{"formula": "La3Ni2PtZn3", "sg": "P-62m", "xc": "r2SCAN meta-GGA", "enthalpy of formation [eV per atom]": -0.53}
{"formula": "CeTcSi", "sg": "Pnma", "xc": "r2SCAN meta-GGA", "unscreened Drude ħω_p [eV]": 2.34, "smallest principal Drude plasma energy ħω_p [eV]": 1.64, "lowest-energy plasmon [eV]": 16.16, "solar energy absorption of an opaque layer [%]": 42, "daylight transmission at 10 nm thickness [%]": 19, "bandwidth of hyperbolic dispersion [eV]": 0.00}
{"formula": "MgSb₂F₁₂", "sg": "P-1", "xc": "r²SCAN+rVV10", "C24 [GPa]": 1.7, "C25 [GPa]": -1.2, "C26 [GPa]": 0.3, "C34 [GPa]": -0.1, "C35 [GPa]": -3.0, "C36 [GPa]": 1.0}
{"formula": "Ca5Ni2", "sg": "C2/c", "xc": "r2SCAN meta-GGA", "average QTAIM charge of Ca [e]": 1.11, "average QTAIM charge of Ni [e]": -2.78}
{"formula": "Sr₄AgAuN₂", "sg": "Amm2", "xc": "HSE06 hybrid DFT", "theoretical band gap with SOC [eV]": 0.00}
{"formula": "ErSbO₄", "sg": "P2₁/c", "xc": "r2SCAN meta-GGA", "hole mass along the b-axis [m_0]": 4.3, "hole effective mass at 15° from [101] [m_0]": 4.4, "hole effective mass at 16° from [10−1] [m_0]": 8.0}
{"formula": "Pd₁₅AuBi₄", "sg": "P4/mmm", "xc": "r2SCAN meta-GGA", "NN Pd–Bi separation [Å]": 2.78, "NN Pd–Au separation [Å]": 2.82, "NN Pd–Pd separation [Å]": 2.82}
{"formula": "LaCu₄Al", "sg": "Cmmm", "xc": "r2SCAN meta-GGA", "interband ε2 at 3 eV": 9.9, "interband ε2 at 5 eV": 8.6}